{"formula": "TaWGeC", "sg": "P63mc", "xc": "r2SCAN meta-GGA", "formation energy [eV/atom]": -0.18}
{"formula": "hexagonal Nb2Ni3Ga", "sg": "P63/mmc", "xc": "r2SCAN meta-GGA", "formation energy [eV/atom]": -0.33}
{"formula": "trigonal HfMoO4(TeO3)", "sg": "P3m1", "xc": "r2SCAN+D4", "formation energy [eV/atom]": -2.28}
{"formula": "LiFeVO4", "sg": "Cmcm", "xc": "r2SCAN meta-GGA", "formation energy [eV/atom]": -2.23}
{"formula": "trigonal MnFe3Si2", "sg": "P-3m1", "xc": "DFT (PBE)", "formation energy [eV/atom]": -0.41}
{"formula": "tetragonal Ta5O7", "sg": "I-4m2", "xc": "r2SCAN meta-GGA", "formation energy [eV/atom]": -2.46}
{"formula": "hexagonal CeCo2Ni3", "sg": "P6/mmm", "case": "non-spin-polarized", "xc": "r2SCAN meta-GGA", "formation energy [eV/atom]": -0.04}
{"formula": "ZrTe5", "sg": "Cmcm", "xc": "r2SCAN+D4", "formation energy [eV/atom]": -0.58}